methylated amorphous SiO₂ with 2.8 Si-CH₃/nm² and 1.4 OH/nm² (model of SiOCH), reaction O-H* + Ru(cymene)(chd) → O-Ru(cymene)(chd·H)* (Ru(cymene)(chd) = (1,3-cyclohexadiene)(p-cymene)ruthenium) at a full inhibitor layer of (dimethylamino)trimethylsilane (bound by SiMe3(NMe2) + H* → SiC3H9* + C2H7N; 0.7 per nm²), A = 1.45 nm², P = 10 Pa | transition-state theory on HSE06-D3(BJ)//r²SCAN+rVV10 (remark: not checked against measurements; from a constrained structure, not a true saddle; one patch of a glass that a learned potential made; the product can fall back, so it assumes a further step that takes 1 s; the slab may have a lower form; with estimated vibrations) | log10 of the net rate per site in s⁻¹, ignoring competing reactions (150 °C): -15.0 | log10 of the net rate per site in s⁻¹, ignoring competing reactions (250 °C): -13.8 | log10 of the net rate per site in s⁻¹, ignoring competing reactions (350 °C): -14.2